DFT results

r2SCAN predicts that Ir2Sn3 (C2/c) has a volume of 22 Å3/atom.